clean Ru(0001), band of the symmetric Ru-F stretch of F bonded to three Ru (3 modes per cell) at the reacting site after the step WF4* → WF3* + F* (earlier: WF6 dissociates at its bond to F, then the fragment gives F to the face), 1.0 nm² cell | r2SCAN+rVV10 (remark: not checked against measurements; the product may have lower forms) | IR intensity per cell with the field normal to the surface 16 km/mol
β-phase Si3N4 (0001) surface with areal densities of 6.0 NH2/nm² and 6.0 NH/nm², band of the Si-N stretch of NH2 bonded to Hf and Si (one mode per cell) at the reacting site after the step N-H* + Hf(NMe2)4 → N-Hf(NMe2)3* + HNMe2, 1.5 nm² cell | r2SCAN+rVV10 (remark: not checked against measurements; the product may have lower forms) | IR intensity per cell with the field normal to the surface 48 km/mol
α-cristobalite SiO2(101) with 4.9 single silanols per nm², band of the Si-O stretch of O bonded to Hf and Si (mixed with the Hf-O stretch of O bonded to Hf and Si; one mode per cell) at the reacting site after the step O-H* + HfCp(NMe2)3 → O-Hf(C5H5)(NMe2)2* + HNMe2, 1.6 nm² cell | r2SCAN+rVV10 (remark: not checked against measurements; the product may have lower forms) | IR intensity per cell with the field normal to the surface 380 km/mol
Si(111) covered with hydrogen except at the reacting site, band of the Si-Si stretch of SiH bonded to two Cl and Si (mixed with the symmetric Si-Cl stretch of Cl bonded to Si; motion of the slab's own bonds; one mode per cell) at the reacting site after the step SiH2Cl2(g) → SiHCl2* + H* (at two neighbouring top atoms (bare Si and bare Si)), 1.2 nm² cell | rev-vdW-DF2 (remark: not checked against measurements; the product may have lower forms; less sure, as it couples to atoms that were held) | IR intensity per cell with the field normal to the surface 2.2 km/mol
hydroxylated α-Al2O3(0001) slab bearing 15.3 bridging OH per square nanometer of surface, band of the antisymmetric Hf-O stretch of O bonded to two Al and Hf (mixed with the skeletal bend at Al bonded to six O; one mode per cell) at the reacting site before the step O-H* + (O)2HfCl2* → (O)3HfCl* + HCl (earlier: HfCl4 binds at O-H and loses Cl as HCl, then the grafted group loses Cl as HCl to another O-H), 1.4 nm² cell | PBEsol (remark: not checked against measurements; less sure, as it couples to atoms that were held) | IR intensity per cell with the field normal to the surface 4.5 km/mol
aminated monoclinic HfO2(001), with 3.8 bridging NH2 and 3.8 bridging OH per nm², band of the symmetric N-H stretch of NH2 bonded to two Hf (3 modes per cell) at the reacting site before the step N-H* + HfCl4 → N-HfCl3* + HCl, 1.1 nm² cell | rev-vdW-DF2 (remark: not checked against measurements) | IR intensity per cell with the field normal to the surface 4.1 km/mol
amorphous InGaZnO4 with 6.9 OH per nm², band of the Ga-O stretch of OH bonded to Ga (one mode per cell) at the reacting site before the step O-Si(SiCl3)Cl2* + H2O → O-Si(SiCl3)Cl(OH)* + HCl (earlier: Si2Cl6 binds at O-H and loses Cl as HCl; SiCl3 = trichlorosilyl), 1.2 nm² cell | PBEsol (remark: not checked against measurements; one small patch, and a learned potential made the glass) | IR intensity per cell with the field normal to the surface 4.8 km/mol
adsorbate-free Ge(100) with tilted dimers in a p(2×2) arrangement, band of the Mo-O stretch of O bonded to Ge and Mo (one mode per cell) at the reacting site after the step MoO2Cl* → MoO2* + Cl* (earlier: MoO2Cl2 dissociates at its bond to Cl), 1.3 nm² cell | r2SCAN+rVV10 (remark: not checked against measurements; the product may have lower forms) | IR intensity per cell with the field normal to the surface 1.5 km/mol